Simulation summary

According to r²SCAN+rVV10, a loss peak (mostly the O-H stretch of OH bonded to Si) in the infrared difference spectrum (after less before, reacting groups only, field normal to the surface, 20 cm-1 line width) of the step O-Hf(C5H5)(OH)2* + H2O → O-Hf(OH)3* + CpH (earlier: HfCp(NMe2)3 binds at O-H and loses NMe2 as HNMe2, then H2O replaces the grafted group's NMe2 with OH, releasing HNMe2 (twice)) on α-cristobalite SiO₂(101) surface with 4.9 single silanol groups per nm² (1.6 nm² cell) (remark: such values missed their lab check in r2SCAN+rVV10; the product may have lower forms) has a harmonic frequency of 3777 cm-1.